Computed values

A (010)-oriented surface of monoclinic TaV5C6 [C2/m, #12] (4.4 Å film) was studied in MS1, where its WF equals 4.3 eV.
Within DFT-LDA, neutral antisite Ga on the Se sublattice in a sheet of GaSe (36-atom cell) (remark: doubtful) is found to have a WF of 5.0 eV.
Within r²SCAN+SOC, a (0001)-oriented surface of rhombohedral Sc2Pd2Sn [R-3m, #166] (14.7 Å film) is found to have a WF of 3.0 eV.
Within HSE, a (311)-oriented surface of cubic Au3Cu [Pm-3m, #221] (6.0 Å film) is found to have a WF of 4.8 eV.
Within PBEsol+SOC, a (100)-oriented surface of tetragonal CoPt8 [I4/mmm, #139] (4.1 Å film) (remark: doubtful) is found to have a WF of 5.3 eV.
Within r²SCAN+SOC, a (100)-oriented surface of triclinic Ag7Cu2 [P-1, #2] (9.3 Å film) is found to have a WF of 4.1 eV.
Within optB88-vdW, the (11-20) surface of GeSi8C [R3m] (5.6 Å film) is found to have a WF of 5.0 eV.
Within r²SCAN, the (010) surface of NbPdSi [Pnma] (7.5 Å film) is found to have a WF of 4.4 eV.